{"formula": "Ba4Sb2O", "sg": "I4mm", "case": "temperature: 500", "xc": "r2SCAN+rVV10", "r2SCAN BTE lattice thermal conductivity along c at 500 K [W/(m K)]": 0.66}